Formula; Space group; Method; Result
Cd4SnS2Se3; R-3m; r²SCAN; "density 6.348 g/cm³; mean distance to the nearest neighbour 2.807 Å; lattice constant a 4.005 Å; lattice constant c 49.12 Å; mean distance from the Cd site to its 6 nearest neighbours 2.807 Å"
Nb2 Pt1; P4/nmm, no. 129; r²SCAN; "density 12.24 g/cm³; mean distance to the nearest neighbour 2.740 Å; lattice constant a 3.352 Å; lattice constant c 9.199 Å; mean distance from the Pt site to its 14 nearest neighbours 2.979 Å"